r2SCAN+rVV10 run on Ag2In2TeS3 (C2) finished: max. phonon frequency = 336 cm⁻¹, highest zone-centre LO frequency = 336 cm⁻¹, average phonon frequency = 154 cm⁻¹, Debye temperature θD from the average phonon frequency = 295 K, widest gap in the phonon density of states = 35 cm⁻¹, ZPE = 28.6 meV atom⁻¹